When Be on B's site next to Be on B's site in BN (F-43m) (charge -1, spin 1/2, about C2v symmetry, nucleus: N with 2 B at 1.49 Å and 2 Be at 1.69 to 1.70 Å, with the most spin) is calculated with r²SCAN on HSE06 geometries (remark: in a test radical the isotropic part was over 25% off the all-electron value), the ¹⁴N Fermi contact hyperfine constant is 19.1 MHz and the dipolar hyperfine coupling T of ¹⁴N (A∥ = A_iso + 2T) is 18.6 MHz.
When Ag substituting for Al in wurtzite aluminium nitride (charge -1, spin 1/2, about C3v symmetry, nucleus: N with 3 Al at 1.86 to 1.87 Å and 1 Ag at 2.14 Å, with the most spin) is calculated with r²SCAN on HSE06 geometries (remark: in a test radical the isotropic part was over 25% off the all-electron value), the ¹⁴N Fermi contact hyperfine constant is 29.1 MHz and the dipolar hyperfine coupling T of ¹⁴N (A∥ = A_iso + 2T) is 17.7 MHz.
We ran r²SCAN on HSE06 geometries on Sn on Ga's site next to a vacancy of Ga in wurtzite GaN (P63mc) (charge 0, spin 1, about Cs symmetry, nucleus: N with 3 Ga at 1.87 to 1.88 Å, 3.51 Å from the atom with the most spin) (remark: in a test radical the isotropic part was over 25% off the all-electron value) and found that its ¹⁴N Fermi contact hyperfine constant is 5.86 MHz and its dipolar hyperfine coupling T of ¹⁴N (A∥ = A_iso + 2T) is 2.23 MHz.
When Ge substituting for Si next to Si on the N site in beta-trisilicon tetranitride (P63/m) (charge +2, spin 1/2, on the N site with 3 Si at a mean 1.74 Å, about Cs symmetry, nucleus: N with 3 Si at 1.74 to 1.75 Å, 2.74 Å from the atom with the most spin, mean of 2 alike) is calculated with PBEsol on HSE06 geometries, the ¹⁴N Fermi contact hyperfine constant is 11.5 MHz, the dipolar hyperfine coupling T of ¹⁴N (A∥ = A_iso + 2T) is 3.82 MHz, the ¹⁴N nuclear quadrupole coupling constant is -1.91 MHz and the atomic spin population (Voronoi partitioning) is 0.072 electrons.